Simulation summary

| Compound | Symmetry | System | Theory | Remark | Result |
|---|---|---|---|---|---|
| HBr/GaAs(110) adsorption system with a bare substrate | - | coverage 0.74 per nm², reacted: split into Br (on Ga) and H (on As), 1 Br-H bond opened | HSE06-D3//r2SCAN+rVV10 | the same calculation in r2SCAN+rVV10 missed its lab check; other products may be lower | reactive adsorption energy from the gas (negative if exothermic) -1.33 eV |
| β-Si$_3$N$_4$ | - | N-on-Si antisite, M$_{tot}$ = 0 μ_B at q = +1, M$_{tot}$ = 1 μ_B at q = 0 | HISS | a lower electronic state was found; such values missed their lab check | classical (Franck-Condon) emission energy for radiative electron capture at charge +1 2.02 eV; vertical optical transition energy for electron ionization at q = 0 6.46 eV; vertical transition energy for radiative hole capture, initial charge state 0 0.16 eV; vertical photoionization energy for hole emission from charge state +1 4.61 eV |
| bixbyite In$_2$O$_3$ | - | interstitial Zn, q = +2 | HSE06 | - | Zn self-force constant along the softest principal axis 8.8 eV/Å²; on-site IFC of Zn (intermediate axis) 8.8 eV/Å²; maximum principal value of the onsite force-constant tensor Φ$_{ii}$ of the zinc atom 10.0 eV/Å² |
| gaseous C2F3Cl⁻ | - | doublet, anion of: chlorotrifluoroethylene | ωB97X-D3(BJ) | - | energy of zero-point vibrations 0.465 eV; lowest harmonic vibrational wavenumber 51 cm-1; max. harmonic vib. freq. 1782 cm-1 |
| bare Mo(110) | - | P atom (bonded to 4 Mo of the surface) of reacted PH3 (split into P (on Mo) and 3 × H (on Mo)), coverage 0.89 per nm² | RPBE ΔSCF on r2SCAN+rVV10 geometries | not checked against measurements; other products may be lower | work-function-corrected P 2p3/2 binding energy shift vs. P with 3 bonded H neighbours in PH$_3$ vapour (Φ of the adsorbate-free surface added) -4.50 eV |
| w-CoO(0001) with a bridging OH density of 5.7 × 10¹⁴ cm⁻² (Co native oxide model) | - | reaction Hf(OiPr)4 → Hf(OiPr)3* + OiPr* (Hf(OiPr)4 = tetraisopropoxohafnium), simulation cell cross-section 1.40 nm² | r2SCAN+rVV10 | not checked against measurements | reaction energy to the adsorbed products, relative to the separated reactants -2.51 eV |
| vacancy-compensated Mg-doped Pca2₁ HfO$_2$, Mg on 3.12% of cation sites and vacancies on 1.56% of O sites | - | (001) layer strained biaxially by 0%, random alloy modelled by a single Hf$_{31}$MgO$_{63}$ SQS, no domain walls, long axis as 1 and polarization direction as 3, fluorite taken as the nonpolar reference | GGA-PBEsol | not checked against measurements | 33 component of the piezoelectric stress tensor e -1.20 C/m²; 31 component of the piezoelectric stress tensor e -1.40 C/m²; 32 component of the piezoelectric stress tensor e -1.35 C/m²; 15 component of the piezoelectric stress tensor e -0.22 C/m²; 24 component of the piezoelectric stress tensor e 0.65 C/m² |
| ZrAl3-type Pd$_3$In | I4/mmm | r2SCAN lattice parameters and atomic positions | GGA-PBEsol | - | a-axis ρ₀λ figure of merit in the constant-mean-free-path approximation 30.9 ×10⁻¹⁶ Ω m²; product of bulk resistivity and electron mean free path for current along c, with constant mean free path 39.6 ×10⁻¹⁶ Ω m²; resistivity-mean free path product ρλ in the constant-λ approximation (from the orientationally averaged conductivity) 33.4 ×10⁻¹⁶ Ω m² |